First-principles data

r²SCAN+rVV10 predicts that a NbSeBr₃(101̄) slab in P2/c, no. 13 has a surface energy σ of 0.25 J m-2.

LDA gives TaCr2 in Fd-3m a theoretical density of 12.04 g/cm^3, an energy relative to the most stable decomposition products of -56 meV/atom and a total density of states (TDOS) at EF of 1.03 per eV per atom. As measured, TaCr2 (C14, P63/mmc) has a density of 11.2 g/cm³.

r²SCAN, for the best-conducting or the mean polarisation gives Al in P6₃/mmc, no. 194 a lowest plasmon energy for the electric field along the most conductive direction or averaged over directions of 16.07 eV.

PBEsol, with the gap widened to HSE06's gives AgI in P6₃mc, no. 186 a high-frequency dielectric constant with the band gap corrected to the HSE06 value of 4.9 and a static dielectric constant with the band gap corrected to the HSE06 value of 8.5.